Mn4BC [I422, #97] | SevenNet-l3i5 (machine-learned potential) | E_f -0.22 eV atom⁻¹
intermetallic HfAgZn [P-6m2, #187] | PBEsol | E_f -0.14 eV atom⁻¹
titanium niobium selenide (TiNbSe4) [P2/m, #10] | HSE06+D3(BJ) | E_f -1.09 eV atom⁻¹
intermetallic Hf2GaAl3 [R-3m, #166] | optB88-vdW | E_f -0.46 eV atom⁻¹
gold aluminum rhodium sulfide (Au3AlRh2S6) [C2/m, #12] | PET-OMAD-S (machine-learned potential) | E_f -0.54 eV atom⁻¹
MgHgO2 [C2/c] | PBEsol | E_f -1.54 eV atom⁻¹
CdCaSrTeO6 [Cm, #8] | r²SCAN | E_f -2.15 eV atom⁻¹
intermetallic Ta2MoRh [P4/mmm, #123] | optB88-vdW (remark: doubtful: it includes the strain energy of another functional's geometry) | E_f -0.33 eV atom⁻¹